DFT results

When monoclinic Zn2Sb2O7 [No. 15] is calculated with the study of doping limits (r2SCAN, against HSE06's band edges), the n-type Fermi-level pinning position below the conduction band edge is -0.47 eV. We ran the study of doping limits (r2SCAN, against HSE06's band edges) on Bi2Si3O9 [P63/m] and found that its n-type Fermi-level pinning position below the conduction band edge is 0.99 eV and its p-type dopability limit above the valence band edge is 0.78 eV. We ran the study of doping limits (r2SCAN, against HSE06's band edges) on trigonal Hf2(CN2)N2 [No. 164] and found that its n-type Fermi-level pinning position below the conduction band edge is 0.56 eV, its p-type dopability limit above the valence band edge is 0.70 eV and its larger of the doping-limit offsets EC − E_lim(n) and E_lim(p) − EV is 0.70 eV. We ran the study of doping limits (r2SCAN, against HSE06's band edges) on baddeleyite (ZrO2) and found that its n-type Fermi-level pinning position below the conduction band edge is -0.42 eV and its p-type dopability limit above the valence band edge is 1.10 eV.